DFT results

With r2SCAN, we obtain for Hf on the Y site (Hf_Y) in thortveitite-type Y2Si2O7 (1 of 6 replaced) (remark: doubtful: differences from other cells or methods may come from unequal k-meshes, smearings or other settings) a maximum local spin moment of 0.332 μB.
With r2SCAN, we obtain for Ge substituting for Bi in Bi2S3O12 (space group C2/c) (1 in 4) (remark: doubtful: differences from other cells or methods may come from unequal k-meshes, smearings or other settings) a maximum local spin moment of 0.218 μB.
With r2SCAN+D4, we obtain for a neutral interstitial H atom (H_i) in Ba3Se2Po (space group #164) (cell size N_atoms = 24) (remark: doubtful: differences from other cells or methods may come from unequal k-meshes, smearings or other settings) a maximum local spin moment of 0.415 μB.
Calculations on MgVI4 (space group R-3m) with r2SCAN+D3(BJ)-ATM yield a maximum local spin moment of 2.825 μB.
With DD-PBE0, we obtain for a neutral missing Cd atom (v_Cd) in Fr2CdSe2 (space group #72) (cell size N_atoms = 30) (remark: doubtful: differences from other cells or methods may come from unequal k-meshes, smearings or other settings) a maximum local spin moment of 0.315 μB.
Calculations on Mn2Ag2AsS6(110) surface (space group #12) (5.1 Å thick) with HSE12 (remark: not the ground state) yield a maximum local spin moment of 4.037 μB.
With HSE03, we obtain for WMo2VSe8 (space group #156) a maximum local spin moment of 1.237 μB.
With r2SCAN+rVV10, we obtain for InCdTiCl6(11-20) surface (space group #149) (13.2 Å thick) a maximum local spin moment of 0.863 μB.
Calculations on PbFe2HfO6 (space group #38) with PBEsol (remark: not the ground state) yield a maximum local spin moment of 3.650 μB.
With r2SCAN, we obtain for Mo on the Ni site (Mo_Ni) in ilmenite NiTiO3 (space group #148) (1 of 8 replaced) (remark: not the ground state; doubtful: the result may have an error that comes from the set-up or the analysis) a maximum local spin moment of 1.788 μB.
Calculations on W on the Ta site (W_Ta) in Bi3TaO7 (space group #20) (1 of 4 replaced) with RS-DDH (remark: doubtful: differences from other cells or methods may come from unequal k-meshes, smearings or other settings) yield a maximum local spin moment of 0.432 μB.
Calculations on Mg3VO4 (space group #65) with PBEsol yield a maximum local spin moment of 2.121 μB.